{"formula": "PbSnS₂", "sg": "Pmc2₁", "xc": "PBE", "average volume per atom [Å3/atom]": 26}